{"formula": "PbCd3S4", "sg": "Cm, No. 8", "xc": "hybrid DFT (HSE06)", "remark": "without LO-TO splitting", "ω_max(Γ) [1/cm]": 308}
{"formula": "W4STe7", "sg": "P3m1", "xc": "rVV10", "remark": "without LO-TO splitting", "ω_max(Γ) [1/cm]": 343}
{"formula": "ordered GaP0.25As0.5Sb0.25", "sg": "I-4, No. 82", "case": "-1% uniaxial strain along [110]", "xc": "LC-ωPBE", "remark": "without LO-TO splitting", "ω_max(Γ) [1/cm]": 383}
{"formula": "SrLaNaSSe2", "sg": "Cmcm, No. 63", "case": "on the lattice of SrLaAgSSe2", "xc": "PET-OMAD-S (machine-learned potential)", "remark": "without LO-TO splitting", "ω_max(Γ) [1/cm]": 302}
{"formula": "HfTi2C2N", "sg": "P3m1, No. 156", "xc": "PET-OMat-S (machine-learned potential)", "remark": "without LO-TO splitting", "ω_max(Γ) [1/cm]": 654}
{"formula": "Cu3As2O8", "sg": "P-1, No. 2", "xc": "hybrid DFT (HSE06)", "remark": "not the ground state; without LO-TO splitting", "ω_max(Γ) [1/cm]": 904}
{"formula": "ordered Mg0.5Cd0.5S0.5Se0.5", "sg": "Pmm2, No. 25", "xc": "DFT-PBEsol", "remark": "without LO-TO splitting", "ω_max(Γ) [1/cm]": 334}
{"formula": "NaKTe", "sg": "F-43m, No. 216", "xc": "AM05", "remark": "without LO-TO splitting", "ω_max(Γ) [1/cm]": 134}
{"formula": "Ba2YAuO6", "sg": "Fm-3m, No. 225", "xc": "PET-MAD-S 1.6+D3(BJ) (machine-learned potential)", "remark": "without LO-TO splitting", "ω_max(Γ) [1/cm]": 696}
{"formula": "Ca2PdZnP2", "sg": "P-6m2, No. 187", "xc": "MACE-MPA-0 (machine-learned potential)", "remark": "without LO-TO splitting", "ω_max(Γ) [1/cm]": 286}
{"formula": "Cd4SSe3", "sg": "I-42m", "xc": "DFT (r2SCAN)", "remark": "without LO-TO splitting", "ω_max(Γ) [1/cm]": 260}
{"formula": "MgY2HfO6", "sg": "R-3, No. 148", "case": "on the lattice of MgLa2HfO6", "xc": "DFT-PBEsol", "remark": "without LO-TO splitting", "ω_max(Γ) [1/cm]": 648}
{"formula": "ordered LiCl0.5I0.5", "sg": "I-42d, No. 122", "xc": "DFT-PBEsol", "remark": "without LO-TO splitting", "ω_max(Γ) [1/cm]": 387}
{"formula": "TiNbC2", "sg": "R3m, No. 160", "case": "on the lattice of TiCrC2", "xc": "hybrid DFT (HSE06)", "remark": "without LO-TO splitting", "ω_max(Γ) [1/cm]": 908}
{"formula": "MgNi3S4", "sg": "P-43m", "case": "+4.5% shear strain between [001] and [110]", "xc": "DFT-PBEsol", "remark": "without LO-TO splitting", "ω_max(Γ) [1/cm]": 464}
{"formula": "wurtzite CdSe", "case": "+2% biaxial strain in the (10-10) plane", "xc": "PET-OMat-S (machine-learned potential)", "remark": "without LO-TO splitting", "ω_max(Γ) [1/cm]": 165}